Within r2SCAN+rVV10, the band of the Al-N stretch of NH2 bonded to Al and Hf (2 modes per cell) at the reacting site after the step N-H* + N-Hf(NH2)3* → (N)2Hf(NH2)2* + NH3 (earlier: HfCl4 binds at N-H and loses Cl as HCl, then NH3 replaces the grafted group's Cl with NH2, releasing HCl (three times)) on NH<sub>2</sub>/H-terminated AlN(10-10) (one NH<sub>2</sub> on each surface Al, one H on each surface N) (0.9 nm² cell) (remark: the product may have lower forms) is found to have a bond length averaged over the stretching bonds of 1.884 Å, a longitudinal Cartesian force constant between the bonded atoms of 10.8 eV/Å² and a contribution of the assigned motion to the band of 38 %.
Within rev-vdW-DF2, CH<sub>2</sub>C(O)CHC(O)O/Rh(100) (remark: this method missed its lab check) is found to have a formation energy referenced to gas-phase CH<sub>4</sub>, H<sub>2</sub>O and H<sub>2</sub> of 3.86 eV.
Within r2SCAN+rVV10, the band of the skeletal bend at N bonded to two C and Si (mixed with the skeletal bend at Si bonded to two C, N and O; one mode per cell) at the reacting site before the step O-H* + O-SiMe2(NMe2)* → (O)2SiMe2* + HNMe2 (earlier: SiMe2(NMe2)2 binds at O-H and loses NMe2 as HNMe2) on a-InGaZnO<sub>4</sub> (6.9 OH/nm²) (1.2 nm² cell) (remark: such values missed their lab check in r2SCAN+rVV10; one small patch, and a learned potential made the glass) is found to have a vibrational frequency in the harmonic approximation of 389 cm⁻¹ and a harmonic frequency with H replaced by D of 342 cm⁻¹.
N on O's site with added H near the interface of amorphous Al2O3 on amorphous InGaZnO4 (2.7 Å into the amorphous Al2O3 from interface 1) was studied in HISS (remark: one site in one model; includes a wider rearrangement of the stack; the passivant doesn't stay bonded at the defect; not checked against measurements), where its binding energy of H relative to a free H atom (positive if bound), charge state +3 before and after binding equals 3.74 eV and its binding energy of H relative to a free H atom (positive if bound), charge state +2 before and after binding equals 3.14 eV.
Within PBE0-D3(BJ) on r2SCAN+rVV10 geometries, the reaction Si-O + H2S → Si-SH + H-O of one molecule with one Si-O bond in Si<sub>2</sub>N<sub>2</sub>O with an amorphous structure (lowest found in a search over such bonds) (remark: the same calculation in r2SCAN+rVV10 missed its lab check on reaction energies; a learned potential made the glass; the attacked bond doesn't fully break) is found to have a Δ<sub>r</sub>E relative to the infinitely separated molecule and glass, negative if exoergic of -0.24 eV.
Within HSE06, a regular O atom near the interface of SiO2 on Si0.75Ge0.25(001) strained to Si (0.5 Å into the amorphous SiO2 from interface 2, total charge +1, reaction: H in a bond of the channel → H on the interface's O) (remark: one path at one site in one model; an end point may not be fully relaxed; more than one step, with one saddle converged; the reactants have a lower arrangement; not checked against measurements) is found to have a forward energy barrier of 1.29 eV.
Within harmonic transition-state theory on rev-vdW-DF2, Si<sub>3</sub>H<sub>8</sub>* → SiH<sub>3</sub>SiHSiH<sub>3</sub>* + H* on O-precovered, Si-terminated Mo<sub>3</sub>Si(110) (17.0 O/nm²) (1.35 nm² cell) (remark: this method missed its lab check on clean surfaces' barriers; the surface itself rearranges; the layer rearranges into a lower form than its reference; an adsorbed state may be short-lived; it may split as it lands; the layer has a lower arrangement that the search missed; the saddle has no imaginary mode on a rigid slab; counts from the reactant's rearranged layer; the top may be too high, as its layer is in a higher form than the reactant's; the search may have missed a lower arrangement of the layer; may include a further rebuilding of the surface; may be too fast, as any rise to the separated fragments isn't counted) is found to have a log10 k<sub>fwd</sub> (s⁻¹) at 200 °C of -3.4, a log10 k<sub>fwd</sub> (s⁻¹) at 300 °C of -0.7 and a log10 k<sub>fwd</sub> (s⁻¹) at 400 °C of 1.2.
Within r2SCAN+rVV10 on rev-vdW-DF2 geometries, an ordered monolayer of the alkyne C20H38 (R-C≡CH → RCC* + ½ H2, R = octadecyl) on clean TiN(100) surface (3.2 molecules per nm², 2 per cell) (remark: this kind of calculation missed its lab check; such changes were mostly too negative) is found to have a change in work function after coating (Δφ) of 0.88 eV.
O<sub>F</sub>–F<sub>i</sub> in cubic calcium fluoride (charge 0) was studied in r²SCAN (remark: the ground state's spin is unsure), where its Bader charge of one F atom 0.7 Å from the defect center equals -0.32 e, its q<sub>Bader</sub>(Ca) averaged over 3 atoms 2.3 Å from the defect center equals 1.68 e, its q<sub>Bader</sub>(F) averaged over 3 atoms 2.5 Å from the defect center equals -0.84 e, its Bader charge of one F atom 3.1 Å from the defect center equals -0.84 e, its q<sub>Bader</sub>(F) averaged over 2 atoms 3.2 Å from the defect center equals -0.84 e and its q<sub>Bader</sub>(F) averaged over 3 atoms 3.3 Å from the defect center equals -0.85 e.
Within HISS, C<sub>O</sub>–Si<sub>Hf</sub> in monoclinic hafnia [P2<sub>1</sub>/c, #14] (on the O site with 4 Hf neighbours at a mean 2.20 Å, net spin 1 μB at charge -1 and 0 μB at charge -2) (remark: one charge is never the lowest (negative U); the host also self-traps holes; from an extrapolated curve; such barriers missed their lab check, and real ones can be far lower) is found to have a hole capture barrier E<sub>b</sub> (classical, CCD, initial charge state q = -2) of 2.09 eV.
Within r2SCAN ΔSCF, Se<sub>Si</sub>–Te<sub>Si</sub> in silicon-I (charge 0, atom: Te with 3 Si at 2.57 Å and 1 Se at 3.26 Å, part of the defect) (remark: such values missed their lab check, which had only other elements; one k-point can split like atoms by about 0.3 eV) is found to have an initial-state term of ΔE<sub>B</sub>(Te 3d) (reference: Te on the Si site, defect charge +2) of -1.61 eV.
Within HSE06 on r2SCAN geometries, F-43m SiGe with [Mn_Ge] = 1.5×10²¹ cm⁻³ (6.25% of Ge sites) (ordered alloy, periodic array of neutral dopants, at the undoped r2SCAN lattice, no spin-orbit coupling) (remark: not checked against measurements; its carriers are neither clearly free nor bound) is found to have a ΔE<sub>C</sub> on doping (host-core aligned) of 0.067 eV, an unfolded spectral weight of the conduction band minimum of 82 % and a manganese character of the conduction band edge of 13 %.
an adsorbed Zr monomer at a type-B step (triangular microfacet) on Al(111) was studied in transition-state theory on PBEsol with r2SCAN+rVV10's prefactor (remark: the same calculation in r2SCAN+rVV10 missed its lab check on barriers; the search for paths was incomplete; a lower site may have been missed; the adatom is metastable, as it's lower once it enters or rearranges the surface; a saddle lies slightly off the traced path; the prefactor is assumed, and may be tenfold off; only a scale, as the barrier is under 3 kT), where its single-path rate of adatom descent at the step via atomic exchange at 25 °C equals 1.9e+12 s⁻¹, its single-path rate of adatom descent at the step via atomic exchange at 100 °C equals 1.9e+12 s⁻¹, its single-path rate of adatom descent at the step via atomic exchange at 250 °C equals 1.9e+12 s⁻¹ and its single-path rate of adatom descent at the step via atomic exchange at 400 °C equals 1.9e+12 s⁻¹.
Al<sub>Si</sub>–N<sub>O</sub> in zircon (ZrSiO<sub>4</sub>) (charge +3, spin 1/2, about C1 symmetry, nucleus: Al with 4 O at 1.70 to 1.81 Å, part of the defect, 2.94 Å from the atom with the most spin) was studied in HSE06 (remark: the isotropic part lacks core polarization), where its smallest-magnitude principal component of A(²⁷Al) equals 0.83 MHz, its intermediate-magnitude principal component of A(²⁷Al) equals -1.16 MHz and its largest-magnitude principal component of A(²⁷Al) equals -1.27 MHz.
Within r2SCAN with semicore states, a Ga atom (bonded to 5 O at 1.84 to 2.34 Å) in a-GaZnO (Ga:Zn = 5:1) (defect-free, quenched sample 8) (remark: such values missed their lab check; a learned potential made the glass; the sign means little, as η is near 1) is found to have a gallium-71 quadrupolar coupling C_Q of 11.6 MHz.
Within r2SCAN with a full core hole, an O atom (neighbours Zn at 1.93 Å (which has 4 O), In at 2.10 Å (5 O), In at 2.18 Å (6 O), In at 2.22 Å (6 O)) in amorphous multicomponent oxide with In, Ga and Zn cations in a mole ratio of 3:1:1 (defect-free, quenched sample 5, 1 eV broadening, energy scale calibrated to ZnO's measured peak) (remark: not checked against measurements; a learned potential made the glass) is found to have an O K-edge absorption cross section at the 1st of 3 peaks of 1.11 Mb, an O K-edge XAS peak cross-section (peak 2 of 3) of 0.80 Mb and an O K-edge XAS peak height (absolute cross section, 3rd of 3 peaks) of 0.78 Mb.